{"formula": "Cu_4/α-Al2O3(0001) (clean surface)", "case": "lowest heaped or upright form", "xc": "r2SCAN+rVV10", "shortest Cu-Cu distance within the cluster [Å]": 2.24, "shortest distance to a surface O atom [Å]": 2.10, "net Bader charge on the cluster [e]": -0.04, "net Hirshfeld spin moment on the cluster [μB]": 0.0, "adhesion energy against the free cluster frozen in this shape (positive if bound) [eV]": 3.90}
{"formula": "Cu ad-cluster of 3 atoms on a freestanding MoS2 sheet one layer thick, lacking one in 16 of its top S atoms", "case": "lowest heaped or upright form", "xc": "r2SCAN+rVV10", "shortest Cu-Cu distance within the cluster [Å]": 2.29, "shortest distance to a surface S atom [Å]": 2.24, "net Bader charge on the cluster [e]": 0.33, "net Hirshfeld spin moment on the cluster [μB]": 0.1, "adhesion energy against the free cluster frozen in this shape (positive if bound) [eV]": 4.88}
{"formula": "cluster of 2 Cu atoms on a single layer of 1T-PtSe2", "case": "lowest heaped or upright form", "xc": "r2SCAN+rVV10", "shortest Cu-Cu distance within the cluster [Å]": 2.22, "shortest distance to a surface Se atom [Å]": 2.49, "net Bader charge on the cluster [e]": 0.20, "net Hirshfeld spin moment on the cluster [μB]": 0.0, "adhesion energy against the free cluster frozen in this shape (positive if bound) [eV]": 1.70}
{"formula": "a 6-atom Cu cluster on Ta(110)", "case": "lowest flat-lying form", "xc": "r2SCAN+rVV10", "shortest Cu-Cu distance within the cluster [Å]": 2.56, "shortest distance to a surface Ta atom [Å]": 2.50, "net Bader charge on the cluster [e]": -2.34, "net Hirshfeld spin moment on the cluster [μB]": 0.0, "adhesion energy against the free cluster frozen in this shape (positive if bound) [eV]": 15.69}
{"formula": "5-atom Cu cluster on the unpassivated (001) surface of β-Mo2N-type tetragonal W2N", "case": "lowest flat-lying form", "xc": "DFT (PBEsol)", "remark": "the surface is metastable, as it has a lower form", "shortest Cu-Cu distance within the cluster [Å]": 2.81, "shortest distance to a surface N atom [Å]": 1.99, "net Bader charge on the cluster [e]": -0.96, "net Hirshfeld spin moment on the cluster [μB]": 0.0, "adhesion energy against the free cluster frozen in this shape (positive if bound) [eV]": 14.87}
{"formula": "Cu_6 on H-terminated Si(100)-(2×1), one H per dimer atom", "case": "lowest flat-lying form", "xc": "r2SCAN+rVV10", "remark": "the flat form isn't level", "shortest Cu-Cu distance within the cluster [Å]": 2.26, "shortest distance to a surface H atom [Å]": 1.62, "net Bader charge on the cluster [e]": -0.25, "net Hirshfeld spin moment on the cluster [μB]": 0.0, "adhesion energy against the free cluster frozen in this shape (positive if bound) [eV]": 6.43}
{"formula": "cluster of 5 Cu atoms on pristine, unpassivated wurtzite ZnO(10-10)", "case": "lowest flat-lying form", "xc": "r2SCAN+rVV10", "shortest Cu-Cu distance within the cluster [Å]": 2.33, "shortest distance to a surface O atom [Å]": 1.91, "net Bader charge on the cluster [e]": 0.66, "net Hirshfeld spin moment on the cluster [μB]": 0.4, "adhesion energy against the free cluster frozen in this shape (positive if bound) [eV]": 6.06}
{"formula": "Cu_6 on Mo(110)-(2×1)-O (0.5 ML, threefold hollow sites)", "case": "lowest flat-lying form", "xc": "r2SCAN+rVV10", "shortest Cu-Cu distance within the cluster [Å]": 2.30, "shortest distance to a surface O atom [Å]": 1.96, "net Bader charge on the cluster [e]": 0.88, "net Hirshfeld spin moment on the cluster [μB]": 0.0, "adhesion energy against the free cluster frozen in this shape (positive if bound) [eV]": 8.94}